First-principles data

crystal; case; method; remark; binding energy (positive if bound) relative to interstitial F 4.7 Å into the amorphous HfO2, Fermi level at the CBM of amorphous HfO2 [eV]
an O vacancy with added F near the interface of amorphous HfO2 on amorphous SiO2; 2.0 Å into the amorphous HfO2 from interface 1; r2SCAN meta-GGA; "one site in one model; not checked against measurements"; -1.53